Al-for-Ti substitution in the TiN(001)/a-HfO2/TiN(001) stack (excess O: 5.2 nm⁻²), interface #1, 0.9 Å from the electrode's outermost atomic layer, first shell of 5 N and 1 O, 8.6×10¹³/cm²
functional: DFT-PBEsol
remark: one site in one model; the defect moves or rebonds away from this site; includes another atom's leaving its site
q_B(Al), the net Bader charge: 2.48 e

(11-20)-oriented α-AlF3, top Al atom (originally bonded to 5 F) carrying 1 Me2amd (the surface has 1 F fewer; Me2amd = N,N'-dimethylacetamidinate), 1.39 nm² surface cell
functional: r2SCAN+rVV10
Bader atomic charge of Al: 2.62 e
total ligand charge by Bader partitioning: -0.75 e
outward relaxation of the Al atom: 0.03 Å
d_min(Al–surface): 1.77 Å
number of remaining Al–surface bonds: 4

clean surface of amorphous Al2O3, top Al atom (originally bonded to 3 O) carrying 3 Cl and 1 TMEDA (the surface has 3 H on its O atoms; TMEDA = tetramethylethylenediamine), 1.11 nm² surface cell
functional: r2SCAN+rVV10
remark: a state may be metastable; one patch of a glass that a learned potential made
Bader atomic charge of Al: 2.51 e
total ligand charge by Bader partitioning: -2.47 e
outward relaxation of the Al atom: 2.08 Å
d_min(Al–surface): 1.81 Å
number of remaining Al–surface bonds: 1

ZnSe, Al replacing Zn
functional: DFT-r2SCAN
aluminum Bader net charge at a total defect charge of +1: 2.25 e